{"compound": "cubic BAs", "system": "at 2.5 GPa", "method": "GGA-PBEsol", "calculated energy band gap [eV]": 1.06, "experiment": "BAs (zincblende, F-43m) at ambient pressure: band gap 1.82 eV"}